Simulation summary

Ta in Im-3m, Rh on Ta's site at the ⟨100⟩ edge dislocation, Burgers vector ⟨100⟩, line along ⟨011⟩, glide plane (011), one defect per 9.3 Å of line by RPBE on PBEsol geometries (remark: the same calculation in r2SCAN missed its lab check) -> defect–dislocation binding energy, positive for attraction 0.84 eV
GaSb in F-43m, recoiling Ga atom, bonded to 4 Sb, 144-atom cell at 0 K, kicked along [-1 0.15 0.55], 46° from pointing at a bonded neighbour, on a line that passes 1.2 Å from the Sb atom 4.9 Å ahead by r²SCAN molecular dynamics -> max. PKA displacement (E_PKA = 20.6 eV) 3.80 Å, max. PKA displacement (E_PKA = 22.6 eV) 3.80 Å, max. PKA displacement (E_PKA = 24.8 eV) 3.80 Å, max. PKA displacement (E_PKA = 27.1 eV) 3.80 Å, max. PKA displacement (E_PKA = 29.7 eV) 3.80 Å